Formula  System  Functional  Remark  Isotropic ¹¹⁹Sn hyperfine coupling constant A_iso [MHz]  Anisotropic ¹¹⁹Sn hyperfine coupling constant b (A∥ = a + 2b) [MHz]
rutile tin dioxide  pair made of an Al-for-Sn substitution and an Al-for-Sn substitution (Al_Sn–Al_Sn), charge -1, spin 1/2, about Cs symmetry, nucleus: Sn with 6 O at 2.04 to 2.21 Å, 2.21 Å from the atom with the most spin  HSE06  the isotropic part lacks core polarization  138  7.80